Computed values

crystal & symmetry & functional & remark & formation energy [eV per atom] \\
\hline
SnSr2Se3 & P-3m1 & PBEsol & - & -1.50 \\
AlBa3N3 & P63/m & r2SCAN & - & -0.87 \\
Zn2LaBaGe2 & P-3m1 & HSE06 & - & -0.66 \\
ordered Al0.5Ga1.5NSb & P3m1 & LDA & - & -0.26 \\
SnCuRhZr & F-43m & rev-vdW-DF2 & doubtful: it includes the strain energy of another functional's geometry & -0.55 \\
LiCu3 & Pmm2 & optB88-vdW & - & -0.05 \\
RbK3O2 & P-4m2 & PBEsol & - & -1.05 \\
YAgS2 & I41/amd & r²SCAN+D3(BJ) & - & -1.63 \\
Al2SrH2 & P-3m1 & r2SCAN & - & -0.38 \\
ordered CaZnSi0.5Ge0.5 & C2/m & r2SCAN & - & -0.57 \\
K2NaZnF6 & Fm-3m & HSE06 & - & -2.39 \\
AgScTe2 & P-421m & LDA & - & -0.80 \\